DFT results

Q: What does LDA give for hexagonal CrVTe<sub>4</sub> in P-6m2, #187 (remark: doubtful)?
A: The density of states within about 0.2 eV of the Fermi level is 0.429 states/eV per atom and the spin polarisation near the Fermi level is -15.30 %.

Task: estimate the PBE result for RhCu3 in Cmmm (+1.5% biaxial strain in the (001) plane, other dimensions held).
Answer: density of states within about 0.2 eV of the Fermi level 0.781 states/eV per atom, mean Fermi velocity 3.643 10⁵ m/s and energy relative to the unstrained cell 5.295 meV/atom